Calculated properties

Calculations on a CsCl-type SmRh (110)/rhombohedral MoB2 (10-11) stack, coincidence cell 2 with r2SCAN+rVV10 yield a work of separation of 3.79 J/m², a shortest distance across of 2.08 Å and a contact potential of -1.57 eV.

Calculations on a cubic ErSb (100)/α-W (100) stack, coincidence cell 2 with r2SCAN+rVV10 yield a work of separation of 3.90 J/m², a shortest distance across of 2.89 Å and a contact potential of -0.348 eV.

Calculations on I41/amd ThCl4(001) on Fdd2 Ba3P4(110) with r2SCAN+rVV10 yield a work of separation of 0.714 J/m², a shortest distance across of 2.67 Å and an interface dipole of 1.46 eV.

With r2SCAN+rVV10, we obtain for Fm-3m TaC(100) on I-42d AgAlTe2(103) (remark: this method failed a lab check: work of separation) a work of separation of 0.788 J/m².

Calculations on a cubic MgPd (100)/tetragonal Sr3Ti2O7 (001) stack with r2SCAN+rVV10 (remark: this method failed a lab check: work of separation) yield a work of separation of 1.04 J/m².

With r2SCAN+rVV10, we obtain for an α-Al (100)/orthorhombic Ag2BaSnSe4 (010) stack (remark: this method failed a lab check: work of separation) a work of separation of 0.937 J/m².

Calculations on C2/c Bi2Se3O10(100) on R-3m Bi2Se3(0001) with r2SCAN+rVV10 yield a work of separation of 0.162 J/m², a shortest distance across of 3.20 Å and an interface dipole of -0.0625 eV.

With r2SCAN+rVV10, we obtain for a monoclinic Co2Al9 (101)/rhombohedral SmSI (0001) stack (remark: this method failed a lab check: work of separation) a work of separation of 0.302 J/m².